Task: estimate the RPBE ΔSCF on r²SCAN+rVV10 geometries result for a Cl atom (in Cl5W; bonded to W, and to 2 Rh of the surface) of reacted WCl6 (split into Cl5W (on Rh) and Cl (on Rh)) on clean (111) surface of rhodium (θ = 1.01 nm⁻²) (remark: not checked against measurements; other products may be lower).
Answer: core-level Cl 2p3/2 binding-energy shift (relative to Cl bonded to W in gaseous WCl6, after adding the adsorbate-free surface's work function) -1.99 eV

Task: estimate the r²SCAN ΔSCF on r²SCAN+rVV10 geometries result for a Cl atom (in Cl2Mo; bonded to Mo, and to Cu of the surface; one of 2 alike) of the adsorbed product of the step MoCl3* → MoCl2* + Cl* (earlier: MoCl5 dissociates at its bond to Cl, then the fragment gives Cl to the face) on clean (111) surface of copper (θ = 1.14 nm⁻²) (remark: not checked against measurements; the product may have lower forms).
Answer: core-level Cl 2p3/2 binding-energy shift (relative to Cl bonded to H in gaseous HCl, after adding the adsorbate-free surface's work function) -4.26 eV, initial-state part of the Cl 2p3/2 shift (relative to Cl bonded to H in gaseous HCl, after adding the adsorbate-free surface's work function) -0.08 eV and final-state (screening) part of the Cl 2p3/2 shift (relative to Cl bonded to H in gaseous HCl, after adding the adsorbate-free surface's work function) -4.18 eV